decomposition of adsorbed CHCHCC to adsorbed C2H2 and adsorbed C2 on the Mo(111) surface by rev-vdW-DF2 (remark: this method missed its lab check) -> activation barrier relative to the adsorbed reactant 0.55 eV